Simulation summary

reaction Ir(EtCp)(chd)* → Ir(cyclo[C(CHCH3)CHCHCHCH])(chd)* + H* on Ir(211) precovered with 1.6 (EtCp) per nm², 1.82 nm² cell, chd: 1,3-cyclohexadiene by harmonic transition-state theory on r2SCAN+rVV10//rev-vdW-DF2 (remark: the same calculation in rev-vdW-DF2 missed its lab check on clean surfaces' barriers; an adsorbate's ring lies on the surface, and has nearly left its metal; may be too fast, as any rise to the separated fragments isn't counted) => log10 of the forward rate constant in s⁻¹ at 200 °C 4.7, log10 of the forward rate constant in s⁻¹ at 300 °C 6.1, log10 of the forward rate constant in s⁻¹ at 400 °C 7.1
one O atom on free-standing monolayer h-BN with a four-atom hole (one N and its three neighbours) whose 6 rim atoms are replaced by O by rev-vdW-DF2 on r2SCAN+rVV10 geometries (remark: barely checked against measurements) => binding energy at the most stable site (relative to the free atom, positive if bound) 2.34 eV, deepest-site energy referenced to half the gas-phase O2 energy, negative if favorable 0.73 eV, energy relative to an adatom on the pristine sheet, at its deepest site -0.40 eV
Ge(100)-(2×1) with one SH and one H on each dimer, all SH on the same side of the dimer row, etch step (*Ge)2(*GeH)Ge(SH) + H2O(g) + H2O(g) → (*Ge)(*GeH)Ge(OH)(SH) + *GeH + H2O(g) (H2O breaking the Ge-Ge back bond, with a second H2O as the proton's relay), the site Ge atom begins bonded to S at 2.26 Å and to Ge at 2.45, 2.46, 2.50 Å, 1.28 nm² lateral cell by r2SCAN+rVV10 => Ge-O separation at the saddle point (bond formed in the reaction) 1.85 Å, O-H separation at the saddle point (bond formed in the reaction) 1.03 Å, Ge-H separation at the saddle point (bond formed in the reaction) 1.76 Å, O–H distance at the saddle point, shorter of two bonds broken by the reaction 1.29 Å, O–H distance at the saddle point, longer of two bonds broken by the reaction 1.49 Å, Ge···Ge separation in the transition state, a bond that is broken 3.49 Å
aqueous hydrolysis of the silicon–nitrogen bond by H2O in silicon nitride modeled as the Si(NH2)2(OH)-NHSiH3 cluster, extra explicit H2O: 4, medium: pure water, mechanism: associative by PBE0-D3(BJ)/SMD//B3LYP-D4 (remark: this method missed its lab check) => relative free energy ΔG of the adduct INT3 at 25 °C with the separated reactants as reference 25.2 kJ/mol, Gibbs free energy of the fourth intermediate (adduct) relative to the separated reactants at 25 °C 13.4 kJ/mol, relative free energy ΔG of the Si–N bond-breaking transition state TS5 at 25 °C (separated reactants taken as zero) 21.4 kJ/mol, product-complex free energy at 25 °C, referenced to the free reactants -43.8 kJ/mol
silicon-I, Zn–Li defect pair (Zn_Si–Li_i), charge 0, spin 1/2, about C1 symmetry, nucleus: Si with 4 Si at 2.36 to 2.37 Å, 5.91 Å from the atom with the most spin by HSE06 (remark: probably depends on the cell's size) => spin density integrated over the atom's Voronoi cell 0.035 electrons, local s-channel spin population (PAW-sphere projection) 0.001 electrons, PAW-sphere p spin population of the atom 0.014 electrons, Nd↑ − Nd↓ in the atom's PAW sphere 0.002 electrons
rock-salt magnesium oxide, Al–vacancy defect pair (AlMg–VMg), charge +1, spin 1, about C2v symmetry, nucleus: O with 6 Mg at 2.08 to 2.16 Å, 2.93 Å from the atom with the most spin, mean of 4 alike by HSE06 => principal component of A(¹⁷O) with the smallest absolute value 1.47 MHz, ¹⁷O A-tensor eigenvalue of intermediate magnitude 1.49 MHz, principal component of A(¹⁷O) with the largest absolute value -6.49 MHz, A_iso^core(¹⁷O) 2.13 MHz
interstitial H in amorphous In-Hf oxide (In:Hf = 5:1), mean over sites by DD-PBE0 (remark: a learned potential made the glass; not checked against measurements) => lowest barrier for a single proton hop to another O in the +1 charge state 0.68 eV
missing O atom near the interface of a SiO2 film on Si(111), site in the amorphous SiO2 film, 1.9 Å off interface 1, CN = 2 (Si) by TASK (remark: one site in one model; shallow levels aren't counted) => single stable charge state over the full range of EF in the Si gap 0.00 e